crystal; symmetry; theory; field gradient Vzz (Au) [×10²¹ V/m²]; field gradient's asymmetry (Au)
Cs2AuF6; C2/m; r2SCAN; -26.3; 0.06